DFT (r2SCAN) predicts that Hf2NiCu3Ga2 (P3m1) has an a-axis length of 4.132 angstrom and a length of lattice vector c of 7.933 angstrom. DFT (r2SCAN) gives a P atom occupying a Te lattice site (next to 3 K, 1 Sc and 2 Y) in K2 Sc1 Te4 Y1 (No. 10) (substitution level 1/16) an a-axis length of 7.549 angstrom, a lattice parameter b of 4.353 angstrom, a length of lattice vector c of 8.559 angstrom, a mean dopant-site bond length (CN = 6) of 3.078 angstrom and a relative change in mean atomic volume of -1.789 %. v2-sregTM predicts that an isolated sheet of Pt1 S4 V1 (No. 12) (2-layer stack) has a calculated energy band gap of 0.00 eV. TASK gives a Cl atom occupying a Se lattice site (site 4 of 4) in F1 Se2 (No. 1) (12.5% Cl substitution) (remark: doubtful) a total magnetic moment per cell of 0.500 μB and a max. atomic spin moment m$_s$ of 0.161 μB. hybrid DFT (HSE06) predicts that PdAu2Sn3 (R-3c) has a DOS near E$_F$ (about ±0.4 eV) of 0.305 states/eV per atom. hybrid DFT (HSE06) gives a neutral native O interstitial in Fe1 La2 Li1 O6 (No. 148) (relative to the pure elements, supercell of 40 atoms) (remark: not the ground state; doubtful: it includes the strain energy of another functional's geometry) a formation energy of 2.03 eV. PET-MAD-S 1.6 (machine-learned potential) predicts that Ag2C2N2TeS (Pmn21) has a highest zone-center phonon frequency of the computed cell of 2118 cm-1 and a mixing energy relative to AgCNS and AgCNTe in the Pnnm structure of 12.71 meV atom⁻¹. vdW-DF2 predicts that a Tl atom occupying an In lattice site in Cu1 In2 Mn1 S4 (No. 121) (substitution level 1/8) (remark: doubtful: the cells may differ in a second way, such as a distortion that only some of them made, so their differences needn't come from the stated change) has a DOS near E$_F$ (about ±0.4 eV) of 0.267 states/eV per atom, an electron spin polarization in an energy window around E$_F$ of -47.34 % and a total magnetic moment per cell of 18.79 μB.